Computed values

When the gas-phase reaction PbMe → Pb + Me is calculated with PBE0-D3(BJ) (remark: spin-orbit coupling is treated only roughly), the d(Pb-C) to the leaving ligand in the reactant is 2.281 angstrom, the total Wiberg-Mayer bond order to the leaving ligand is 0.96, the compliance-based force constant of the bond that breaks is 154 N/m, the Bader charge of the leaving ligand in the reactant is -0.39 e and the electronic dissociation energy to unrelaxed fragments is 237 kJ/mol.